Calculated properties

TaSn4S8Se2 (space group P3m1)
functional: OFR2
density of states within about 0.4 eV of the Fermi energy: 0.175 states/eV per atom

AgNi8CuSn2 (space group #156)
functional: AM05
density of states within about 0.4 eV of the Fermi energy: 1.153 states/eV per atom

FeTl5Cd (space group #40)
functional: GAM
density of states within about 0.4 eV of the Fermi energy: 0.720 states/eV per atom
spin polarization around the Fermi energy: -44.72 %
highest spin moment of any atom: 2.950 Bohr magnetons

Al3B3N4As2 (space group #38)
functional: r²SCAN+D3(BJ)
density of states within about 0.4 eV of the Fermi energy: 0.128 states/eV per atom